Simulation summary

## NiCu2 (I4/mmm, tetragonal)
PBE results
remark: doubtful: it includes the strain energy of another functional's geometry
E_f: 0.0 eV per atom

## SrCaScIrO6 (F-43m, cubic)
MACE-MPA-0 (machine-learned potential) results
E_f: -2.5 eV per atom